Crystal, Space group, Case, Functional, Result
tetragonal Ba4Sr4Ca5(101) surface, I4/m, 16.5 Å thick film, SOGGA, DOS within ~0.2 eV of EF 1.546 states/eV per atom
monoclinic Hf2TeSH2Br2, Pm, -, optPBE-vdW, atomic volume 20.4 Å³ per atom